| compound | symmetry | system | method | cell volume per atom [Å^3/atom] |
|---|---|---|---|---|
| BaMg2Ni3 | P4/mmm | - | PET-OMat-S (machine-learned potential) | 18.1 |
| Ge2In2NY2 | I4/mmm, #139 | - | PET-OMAD-S (machine-learned potential) | 20.8 |
| CdHfPd2 | Fm-3m, #225 | - | BLYP | 18.6 |
| CdSSn | P3m1, #156 | - | DFT (LDA) | 22.0 |
| Sr3Mg2Ag2Bi4 | P-3m1 | -1.2% biaxial strain in the (0001) plane | DFT-r2SCAN | 30.7 |
| S5TaTeZr2 | Cm, #8 | +1% biaxial strain in the (001) plane | HSE06+D3(BJ) | 21.8 |
| CoPd4Ni2Au | P4mm | - | DFT-PBEsol | 13.4 |
| CdSnTe2 | P4/mmm, #123 | - | LAK | 32.3 |